Simulation summary

a 3C-SiC crystal (F-43m) with 1.5×10²¹ aluminum atoms per cubic centimeter incorporated on 3.12% of its carbon sites (periodically repeated neutral dopants, lattice constants fixed at the undoped r2SCAN values, no SOC) was studied in TASK on r2SCAN geometries (remark: not checked against measurements), where its supercell magnetic moment per dopant atom equals 1 μ_B, its local spin moment m_Al equals 0.15 μ_B and its spin magnetic moment on the atoms coordinating Al equals 0.20 μ_B. Within LAK on r2SCAN geometries, the 4H polytype of SiC (P6₃mc) with aluminum substituted for 6.25% of its carbon atoms (3.0×10²¹ dopants per cm³) (neutral impurity under periodic boundary conditions, hexagonal-layer site surrounded by 4 Si, site-symmetry group 3m, cell held at the undoped r2SCAN lattice, without spin-orbit coupling) (remark: not checked against measurements; another form is close in energy, and other methods may prefer it) is found to have a supercell magnetic moment per dopant atom of 0.49 μ_B, a local spin moment m_Al of 0.09 μ_B and a spin magnetic moment on the atoms coordinating Al of 0.12 μ_B. ZnO in the P63mc structure containing 8.8×10²⁰ niobium impurities per cubic centimeter on 2.08% of the zinc lattice positions (periodic array of neutral dopants, at the undoped r2SCAN lattice, site symmetry m, no spin-orbit coupling) was studied in LAK on r2SCAN geometries (remark: not checked against measurements; another form is close in energy, and other methods may prefer it), where its supercell magnetic moment per dopant atom equals 1.21 μ_B, its local spin moment m_Nb equals 0.91 μ_B and its spin magnetic moment on the atoms coordinating Nb equals 0.06 μ_B. Within TASK on r2SCAN geometries, C-doped GaAs (F-43m, 6.25% of Ga sites substituted, 1.4×10²¹ cm⁻³) (periodically repeated neutral dopants, lattice constants fixed at the undoped r2SCAN values, no SOC) (remark: not checked against measurements; its carriers are neither clearly free nor bound) is found to have a supercell magnetic moment per dopant atom of 0.27 μ_B, a local spin moment m_C of 0.04 μ_B and a spin magnetic moment on the atoms coordinating C of 0.06 μ_B. niobium-doped R3m InGaZnO₄ with a dopant concentration of 1.4×10²¹ cm⁻³ (11.1% of the indium sites) (crystalline, separate Ga and Zn layers, periodic dopants (q = 0, site sym. m), undoped r2SCAN cell, w/o SOC) was studied in r²SCAN (remark: not checked against measurements; another form is close in energy, and other methods may prefer it), where its supercell magnetic moment per dopant atom equals 1 μ_B, its local spin moment m_Nb equals 0.77 μ_B and its spin magnetic moment on the atoms coordinating Nb equals -0.01 μ_B. Within r²SCAN, tungsten-doped R3m InGaZnO₄ with a dopant concentration of 1.4×10²¹ cm⁻³ (11.1% of the gallium sites) (crystalline, separate Ga and Zn layers, periodic dopants (q = 0, site sym. m), undoped r2SCAN cell, w/o SOC) (remark: not checked against measurements; another form is close in energy, and other methods may prefer it) is found to have a supercell magnetic moment per dopant atom of 2.01 μ_B, a local spin moment m_W of 1.50 μ_B and a spin magnetic moment on the atoms coordinating W of 0.16 μ_B. Within r²SCAN, ZnO in the P63mc structure containing 8.8×10²⁰ molybdenum impurities per cubic centimeter on 2.08% of the zinc lattice positions (periodically repeated neutral dopants, lattice constants fixed at the undoped r2SCAN values, no SOC) (remark: not checked against measurements) is found to have a supercell magnetic moment per dopant atom of 2.02 μ_B, a local spin moment m_Mo of 1.64 μ_B and a spin magnetic moment on the atoms coordinating Mo of 0.16 μ_B. Within HSE06 on r2SCAN geometries, 3C-SiC (F-43m) with In on 3.7% of the Si sites (1.8×10²¹ cm⁻³) (periodic array of neutral dopants, at the undoped r2SCAN lattice, no spin-orbit coupling) (remark: not checked against measurements; its carriers are neither clearly free nor bound) is found to have a supercell magnetic moment per dopant atom of 1 μ_B, a local spin moment m_In of 0.09 μ_B and a spin magnetic moment on the atoms coordinating In of 0.35 μ_B. Within TASK on r2SCAN geometries, C2/m β-Ga₂O₃ with 1.67% Mo substitution on the Ga sublattice (6.3×10²⁰ dopants/cm³) (uncharged dopants in a regular array, each next to 6 oxygen atoms, r2SCAN lattice as before doping, SOC ignored) (remark: not checked against measurements) is found to have a supercell magnetic moment per dopant atom of 3 μ_B, a local spin moment m_Mo of 2.64 μ_B and a spin magnetic moment on the atoms coordinating Mo of -0.02 μ_B. Within LAK on r2SCAN geometries, niobium-doped R3m InGaZnO₄ with a dopant concentration of 3.1×10²¹ cm⁻³ (25% of the indium sites) (crystal with Ga and Zn in separate layers, periodic array of neutral dopants, at the undoped r2SCAN lattice, site symmetry 3m, no spin-orbit coupling) (remark: not checked against measurements; another form is close in energy, and other methods may prefer it; its carriers are neither clearly free nor bound) is found to have a supercell magnetic moment per dopant atom of 1.6 μ_B, a local spin moment m_Nb of 1.21 μ_B and a spin magnetic moment on the atoms coordinating Nb of -0.01 μ_B. heavily magnesium-doped GaN (P63mc, 6.25% of the gallium replaced, 2.7×10²¹ dopant atoms/cm³) (periodically repeated neutral dopants, lattice constants fixed at the undoped r2SCAN values, no SOC) was studied in HSE06 on r2SCAN geometries (remark: not checked against measurements), where its supercell magnetic moment per dopant atom equals 0.87 μ_B, its local spin moment m_Mg equals 0.01 μ_B and its spin magnetic moment on the atoms coordinating Mg equals 0.53 μ_B.